First-principles data

Crystal; Symmetry; Case; Functional; Remark; log₁₀(N_vac/N_host) for a trapped P fraction of 0.5 at T = 100 °C; log₁₀(N_vac/N_host) for a trapped P fraction of 0.5 at T = 400 °C; log₁₀(N_vac/N_host) for a trapped P fraction of 0.5 at T = 800 °C
IrAl; Pm-3m, no. 221; bound P–vacancy pair, with the vacancy on the Ir site,; PBEsol on rescaled r2SCAN geometries; "not checked against measurements; the real crystal is probably full of vacancies, unlike this ideal one; the small cell strains the interstitial, raising its energy"; -54.8; -30.4; -19.2
nickel monosilicide (NiSi); Pnma, no. 62; bound P–vacancy pair, with the vacancy on the Ni site,; DFT-r2SCAN; not checked against measurements; -27.2; -15.4; -9.9
molybdenum (Mo); Im-3m, no. 229; bound vacancy–phosphorus pair; r2SCAN+rVV10 on rescaled r2SCAN geometries; not checked against measurements; -98.1; -54.7; -34.6